First-principles data

- Hg6Si2O7, freestanding sheet: HSE06@PBE calculated largest energy gap near the Fermi level 3.510 eV, calculated E_LUMO − E_HOMO 3.510 eV
- WSe2 (tungsten diselenide) in P6_3/mmc, #194, -3% biaxial strain in the (0001) plane: HSE06@PBE calculated largest energy gap near the Fermi level 1.384 eV, calculated E_LUMO − E_HOMO 1.384 eV [observed: unstrained WSe2 (layer-type, P63/mmc): band gap = 1.2 eV]
- TiSnS3Se in P3m1, #156: PBE0 calculated largest energy gap near the Fermi level 1.273 eV, calculated E_LUMO − E_HOMO 1.273 eV
- SnSi5 in P3m1: HSE03 calculated largest energy gap near the Fermi level 0.562 eV, calculated E_LUMO − E_HOMO 0.562 eV
- ordered Ge0.5Si0.5O2 in Pmn2_1, #31, N_O defect (next to 1 Ge and 2 Si), N doping level: 6.25%: DFT (LDA) calculated largest energy gap near the Fermi level 1.774 eV, calculated E_LUMO − E_HOMO 0.203 eV
- Tl6SeI5 in P1, middle pair: DFT-r2SCAN calculated largest energy gap near the Fermi level 1.578 eV, calculated E_LUMO − E_HOMO 0.000 eV
- In2GeSiO7 in Cm, #8, F_O defect (site 4 of 5), 1 out of 21: DFT (LDA) calculated largest energy gap near the Fermi level 1.993 eV, calculated E_LUMO − E_HOMO 0.000 eV
- KBa4Sb3O in I4/mcm, #140: HSEsol calculated largest energy gap near the Fermi level 1.652 eV, calculated E_LUMO − E_HOMO 1.652 eV
- SiO2 in Fddd, neutral O vacancy (site 2 of 2), 36-atom cell: HSE06@PBE calculated largest energy gap near the Fermi level 6.704 eV, calculated E_LUMO − E_HOMO 6.704 eV [observed: undoped SiO2 (phase not stated): band gap = 9.0 eV (indirect)]
- ScZnAlO4 in R3m, #160, neutral V_O defect (next to 1 Al and 3 Zn), (0001) biaxial strain ε = -3% (indexed on the ordered crystal's axes), 28 atoms per cell: DFT-PBEsol calculated largest energy gap near the Fermi level 2.695 eV, calculated E_LUMO − E_HOMO 2.695 eV
- ordered Hf0.5Ti0.5O2 in P2_12_12, #18, neutral V_O defect (next to 2 Hf and 1 Ti), calculated in a cell of 24 atoms: PBE0 calculated largest energy gap near the Fermi level 3.100 eV, calculated E_LUMO − E_HOMO 1.710 eV [observed: Hf0.5Ti0.5O2 (orthorhombic, Pbcn): optical gap = 3.42 eV (film, as deposited, indirect allowed transition, XPS Hf:Ti 0.48:0.52, optical absorption)]
- wurtzite cadmium selenide, As_Se defect, 1 out of 18: DFT-HSE06 calculated largest energy gap near the Fermi level 1.031 eV, calculated E_LUMO − E_HOMO 0.221 eV, largest single-site spin moment (m_max) 0.214 Bohr magnetons [observed: undoped CdSe (P63mc): band gap = 1.7 eV (bulk)]